β-Ge3N4, V_N× defect (site 1 of 2), 28-atom cell / PBEsol (remark: doubtful: the moment doesn't fit the electron count, so bands are partly filled on this k-mesh) / cell spin magnetic moment 0.519 μ_B / maximum spin magnetic moment on a single atom 0.063 μ_B